Calculations on cubic InPd3 (space group Pm-3m) (under biaxial strain of +3.6% in the (110) plane) with PBEsol yield a volume of 16 A^3/atom. With HSE06+D3(BJ), we obtain for Pd3TeSSe4 (space group P3m1) (+0.5% biaxial strain in the (0001) plane) a density of electronic states g(E) within roughly 0.2 eV on either side of the Fermi level of 0.313 states/eV per atom. Calculations on monoclinic Cd4Cu2OS5 (space group C2/m) (pressure: 2.5 GPa) with PBEsol+DMFT yield a theoretical electronic band gap of 0.0 eV. Calculations on orthorhombic AuH3Rb4 (space group Fmmm) with MS0 (remark: doubtful: the cells may differ in a second way, such as a distortion that only some of them made, so their differences needn't come from the stated change) yield a theoretical smallest direct gap of 2.289 eV. Calculations on cubic InSr (space group Pm-3m) with HSE06 yield a volume of 34 A^3/atom. Calculations on tetragonal CuV (space group P4/mmm) with LDA yield a volume of 12 A^3/atom. Calculations on Rb2KYF6 (space group Fm-3m) with BEEF-vdW yield a CBM effective mass of 0.55 m0. Calculations on tetragonal La2MnO4 (space group I4/mmm) with MACE-MPA-0 (machine-learned potential) yield a GH of 26.29 GPa, a Hill-averaged Young's modulus of 73.11 GPa, a highest zone-center phonon frequency of the computed cell of 572.6 cm-1 and a νH of 0.391. Calculations on Ca2MgTl4Al2 (space group P-1) (P-1 order with 67% unlike pairs) with PET-OMAD-S (machine-learned potential) yield a ΔEf of -0.2 eV per atom. Calculations on monoclinic MoRh8W3 (space group Pm) with r²SCAN yield a volume of 14 A^3/atom. Calculations on MoWC2 (space group P-6m2) with r²SCAN yield a density of 12.15 g/cm3, a mean NN distance of 2.196 Å, a lattice constant a of 2.911 Å, a c-axis lattice parameter of 5.656 Å and a mean W-site bond distance (CN = 6) of 2.196 Å. With r²SCAN, we obtain for orthorhombic Ga2Ni3Zn3 (space group Pmmm) a ΔEf of -0.2 eV per atom. Calculations on rhombohedral Al3PtW2 (space group R-3m) with LDA yield a theoretical electronic band gap of 0.0 eV. Calculations on Mg3WAu12 (space group P4/mmm) with EAM (force field) (remark: without LO-TO splitting) yield a top zone-centre optical mode of 305 cm-1. Calculations on monoclinic Al8Ir3Pt2Rh3 (space group C2/m) with HSE06 yield a density of electronic states g(E) within roughly 0.4 eV on either side of the Fermi level of 0.204 states/eV per atom. Calculations on monoclinic Cl6GaSc (space group C2) with rev-vdW-DF2 (remark: without LO-TO splitting) yield a top zone-centre optical mode of 332 cm-1. With GW (G0W0@r2SCAN), we obtain for orthorhombic AlGaInN3 (space group Pmm2) (ordering with Pmm2 symmetry, 60% of pairs unlike) a theoretical electronic band gap of 2.2 eV. With r²SCAN, we obtain for V2CoIrSi2 (space group P-4m2) a volume of 14 A^3/atom. With r²SCAN, we obtain for rutile O2V ([001]–[100] shear strain: +1.5%) a theoretical electronic band gap of 0.0 eV. Experiment gives unstrained O2V (phase not stated) an optical gap of 0.6 eV (semiconducting low-temperature phase, approximate, gradual absorption edge, optical absorption). Calculations on BaIr2Ga5 (space group Immm) with PBEsol (remark: without LO-TO splitting) yield a top zone-centre optical mode of 326 cm-1. With rev-vdW-DF2, we obtain for Hf2ZrS5Se (space group P3m1) a CBM effective mass of 0.63 m0. With HSE06, we obtain for trigonal S6SnTiV (space group P-31c) a magnetic moment per atom of 0.1 μB/atom. With PBEsol+SOC, we obtain for tetragonal GeInTi2 (space group P4/mmm) a density of electronic states g(E) within roughly 0.2 eV on either side of the Fermi level of 0.520 states/eV per atom. With r²SCAN, we obtain for Pt3In (space group I4/mmm) (+1.6% uniaxial strain along [110]) a lattice constant a of 4.111 Å, a c-axis lattice parameter of 7.747 Å, a density of 17.76 g/cm3, a mean NN distance of 2.824 Å, a minimum first-shell distance around In of 2.824 Å and a longest In bond length in the first coordination shell of 2.932 Å. When unstrained Pt3In (yixunite, Pm-3m) is measured, the density is 18.33 g/cm³ (given as specific gravity). With PET-OMAD-S (machine-learned potential), we obtain for monoclinic Pb2SSnSrTe3 (space group Pm) a volume of 32 A^3/atom. With PET-MAD-S 1.6 (machine-learned potential), we obtain for rhombohedral Cs3F6Rh (space group R-3) a min. optical phonon freq. at Γ (imag. as negative) of 51.22 cm-1. With SevenNet-l3i5 (machine-learned potential), we obtain for KNiCl3 (space group Pm-3m) (remark: not the ground state) a GH of 22.65 GPa, a Hill-averaged Young's modulus of 56.57 GPa, an elastic tensor component C11 of 77.51 GPa, an elastic tensor component C12 of 17.58 GPa, an elastic tensor component C44 of 18.75 GPa and a νH of 0.249. Calculations on monoclinic As3N5 (space group C2/c) (pressure: 5 GPa) with r²SCAN yield a CBM effective mass of 0.36 m0. Calculations on monoclinic C2H6Zn (space group P21/c) (pressure: 3 GPa) with HSE06+BSE yield a ground-state direct-exciton binding energy of 0.884 eV, an energy of the lowest optically active exciton of 4.793 eV and a n_BSE(589 nm) of 1.978. With PBEsol, we obtain for SrCaTiO4 (space group Cmcm) a θD^el of 542.2 K. Calculations on V3WFe2 (space group P4/mmm) with MACE-MPA-0 (machine-learned potential) yield an incompressibility of 237 GPa. With r²SCAN, we obtain for tetragonal Al5Co4Zr (space group P4/mmm) a ΔEf of -0.5 eV per atom.